First-principles data

Formula & Symmetry & System & Method & Remark & Result \\
\hline
triclinic Li$_{4}$MoO$_{5}$ & No. 2 & P on the O site (PO) (site 2 of 5), 1 in every 20 substituted & DD-PBE0 & - & calculated gap between filled and empty levels 2.210 eV; net spin moment of the cell 1 μB \\
tetragonal AgInTe$_{2}$ & No. 122 & Mo on the Ag site (MoAg), 25% Mo-doped & HISS & doubtful: the moment doesn't fit the electron count, so bands are partly filled on this k-mesh & calculated gap between filled and empty levels 0.000 eV; net spin moment of the cell 1.75 μB; largest spin moment on one atom 1.438 μB \\